formula & space group & case & method & remark & result \\
\hline
strontium-doped wurtzite ZnO (25% of cation sites) & - & cell and ions relaxed to zero stress, single Zn$_{36}$Sr$_{12}$O$_{48}$ SQS cell & r2SCAN+rVV10 & not checked against measurements & electromechanical coupling kt² 11.7 % \\
diamond (carbon) & - & Sn$_{C}$, charge 0, atom: C with 4 C at 1.54 to 1.57 Å, 3.0 Å from the defect & r2SCAN ΔSCF & such values missed their lab check & core-level C 1s binding-energy shift (relative to the perfect crystal) 0.10 eV; initial-state part of the C 1s shift (relative to the perfect crystal) 0.17 eV; final-state (screening) part of the C 1s shift (relative to the perfect crystal) -0.07 eV \\
hydroxylated α-cristobalite SiO$_2$(101) (4.9 OH/nm², single silanols) & - & etch step (*O)3Si(SH) + H2O(g) → (*O)2Si(OH)(SH) + *OH (H2O breaking the Si-O back bond), 1.63 nm² surface cell & transition-state theory on HSE06-D3(BJ)//r2SCAN+rVV10 with a CCSD(T) cluster correction & r2SCAN+rVV10 missed its lab check on barriers & log10 of the rate of crossing the barrier in s⁻¹ (from the gas at 1 Torr, per free site, 25 °C) -22.6; log10 of the rate of crossing the barrier in s⁻¹ (from the gas at 1 Torr, per free site, 250 °C) -12.2; log10 of the rate of crossing the barrier in s⁻¹ (from the gas at 1 Torr, per free site, 600 °C) -6.6; log10 of the rate constant of crossing the barrier in s⁻¹ (from the adsorbed state, 25 °C) -20.7; log10 of the rate constant of crossing the barrier in s⁻¹ (from the adsorbed state, 250 °C) -7.0; log10 of the rate constant of crossing the barrier in s⁻¹ (from the adsorbed state, 600 °C) 0.3 \\
antiparallel SnS$_2$/ZrS$_2$ heterobilayer with AbC BaC stacking (SnS$_2$ on top) & - & stacking written from the bottom layer up, anion sites capitalized, lattice mismatch fully accommodated by strain & optB86b-vdW & not checked against measurements & valence band maximum relative to the vacuum above -6.616 eV; conduction band minimum relative to the vacuum above -5.567 eV \\
CCHCHCHCC on Ir(111) with 5.8 preadsorbed O atoms per nm² & - & surface cell area 1.03 nm² & rev-vdW-DF2 & - & shortest bond from adsorbate C to surface Ir 1.98 Å; longest C-C bond length within the adsorbate 1.42 Å; C-H bond length within the adsorbate 1.09 Å \\
amorphous indium gallium zinc oxide with an atomic ratio of In:Ga:Zn = 1:1:2 & - & O atom (neighbours Ga at 1.82 Å (which has 4 O), Ga at 1.85 Å (3 O), Zn at 1.97 Å (4 O); 3.39 Å from the defect) at an O vacancy (charge +1; the missing O was bonded to 2 Ga and 1 Zn; nearest metals Ga at 1.9 Å, Zn at 2.6 Å, Ga at 2.9 Å, Zn at 3.1 Å and Zn at 3.2 Å) & HSE06 on r2SCAN geometries & not checked against measurements; a learned potential made the glass; this form is never the stable one in HSE06 & isotropic ¹⁷O hyperfine coupling -70.1 MHz; principal ¹⁷O hyperfine value (smallest in size) -58.1 MHz; principal ¹⁷O hyperfine value (middle in size) -58.8 MHz; principal ¹⁷O hyperfine value (largest in size) -93.3 MHz \\
amorphous indium gallium oxide (In:Ga = 1:5 in atomic ratio) with interstitial oxygen & - & at a site where it rests at charge 0 as a peroxide ion, with O bonded to Ga at 1.88 Å, Ga at 1.96 Å, and O bonded to Ga at 1.87 Å, Fermi level at the conduction band minimum, against ½O2 & HSE06 & a learned potential made the glass; not checked against measurements, and a related check on crystals missed; one site in one model & formation energy (charge 0) 1.24 eV; formation energy (charge -2) -1.17 eV \\
NbBr$_5$/NbSi$_2$(10$\bar{1}$2) (Si-terminated) & - & - & RPBE//rev-vdW-DF2 & the same calculation in rev-vdW-DF2 missed its lab check; some starts fell apart, so it may be short-lived & adsorption energy (negative if bound) -1.08 eV; formation energy (against Nb(s), HBr(g) and H2(g)) -4.51 eV \\
initially clean Si(100)-p(2×2) with buckled dimers after adsorption of 16.9 F atoms per nm² & - & removal of one surface atom as SiF3(g), 1.18 nm² surface cell & HSE06//r2SCAN+rVV10 & not checked against measurements; a rebuilt layer, which a real surface needn't reach; an upper bound & removal energy (at the easiest site found, with any ligands taken from the surface) 2.26 eV \\
amorphous InGaZnO4 (cooled at 3 K/ps) & - & O atom (bonded to 3 In and 1 Ga; 3.76 Å from the defect) at an O vacancy (charge 0; the missing O was bonded to 2 In and 1 Ga; nearest metals Ga at 1.5 Å, In at 1.8 Å, In at 2.4 Å, Zn at 3.2 Å and Zn at 3.2 Å) & r2SCAN & not checked against measurements; a learned potential made the glass; with the core hole its sign may differ & initial-state O 1s binding-energy shift (relative to its element's mean in the defect-free film) 0.81 eV; initial-state O 1s binding-energy shift (relative to the same atom without the defect) -0.04 eV \\
3C-SiC & F-43m & Sr on Si's site, with the pure elements as reservoirs & HSE06 & not checked against measurements & formation energy with Fermi level in mid gap 8.11 eV; most stable charge with Fermi level in mid gap 0.00 e; formation energy with Fermi level at valence band top (charge +2) 6.76 eV; formation energy with Fermi level at valence band top (charge +1) 7.22 eV; formation energy with Fermi level at valence band top (charge 0) 8.11 eV; formation energy with Fermi level at valence band top (charge -1) 9.70 eV \\
Ni(CO)* → Ni* + CO* on the Ni(111) surface & - & - & rev-vdW-DF2 & the saddle has no imaginary mode on a rigid slab & Ni-C distance in the transition state (breaking bond) 2.98 Å; net Bader charge on the adsorbate in the transition state -0.27 e; zero-point correction to the forward barrier 0.00 eV \\